formula & system & method & remark & lowest-energy charge state when the Fermi level lies at the valence band edge of bixbyite In$_2$O$_3$ [e] & charge state of lowest formation energy with E$_F$ at the CBM of In$_2$O$_3$ in the bixbyite structure [e] \\
\hline
near-interface oxygen interstitial in a-Al$_2$O$_3$/bixbyite-In$_2$O$_3$(001) & distance to interface 1 = 5.0 Å, in a-Al$_2$O$_3$, local coordination 2 Al + 1 O at q = 0, 3 Al at q = -2 & TASK & one site in one model; shallow levels aren't counted; its depth differs with its charge & 0.00 & -2 \\